Computed values

Task: estimate the DFT (PBE) result for orthorhombic Pb3ZrTi2O9 (space group Cmm2) ([010], [100] shear strain component = +4.5%).
Answer: average nearest-neighbor distance 2.015 Å, minimum distance from Pb to its nearest neighbors 2.473 Å and maximum distance from Pb to its first-shell neighbors 2.906 Å

Task: estimate the DFT (PBEsol) result for rhombohedral Pt3TeO6 (space group R3) (using the Ni3TeO6 cell parameters).
Answer: average nearest-neighbor distance 2.001 Å and mean distance d_avg of the 6 nearest atoms from the Pt site 2.106 Å

Task: estimate the DFT (PBEsol) result for hexagonal KSn2AsBr2 (space group P-6m2) ([0001], [11-20] shear strain component = +3.6%).
Answer: average nearest-neighbor distance 3.032 Å, minimum distance from Sn to its nearest neighbors 2.924 Å and maximum distance from Sn to its first-shell neighbors 3.352 Å

Task: estimate the DFT (r2SCAN) result for monoclinic Ag2PbO2 (space group C2/c) ((001) in-plane biaxial strain of -4.5%, no out-of-plane cell relaxation).
Answer: average nearest-neighbor distance 2.096 Å, minimum distance from Ag to its nearest neighbors 2.059 Å and maximum distance from Ag to its first-shell neighbors 2.078 Å

Q: What does DFT (PBEsol) give for hexagonal Na3Sb (space group P63/mmc) (+2.4% biaxial strain in the (11-20) plane, other dimensions held)?
A: The average nearest-neighbor distance is 3.150 Å, the minimum distance from Na to its nearest neighbors is 3.091 Å and the maximum distance from Na to its first-shell neighbors is 3.564 Å.

Task: estimate the PBE+D3(BJ) result for ZrCl3 (space group P63/mcm) (+1.5% uniaxial strain along [1-100], other dimensions held).
Answer: average nearest-neighbor distance 2.545 Å, minimum distance from Zr to its nearest neighbors 2.544 Å and maximum distance from Zr to its first-shell neighbors 2.546 Å

Q: What does DFT (r2SCAN) give for K2SnBr6 (space group P21/c) (-1.5% biaxial strain in the (001) plane, other dimensions held)?
A: The average nearest-neighbor distance is 2.779 Å, the minimum distance from Sn to its nearest neighbors is 2.619 Å and the maximum distance from Sn to its first-shell neighbors is 2.630 Å.

Q: What does DFT (PBEsol) give for rhombohedral In2GaAlSb4 (space group R3m) ((0001) in-plane biaxial strain of +3%, no out-of-plane cell relaxation)?
A: The average nearest-neighbor distance is 2.747 Å, the minimum distance from In to its nearest neighbors is 2.838 Å and the maximum distance from In to its first-shell neighbors is 2.858 Å.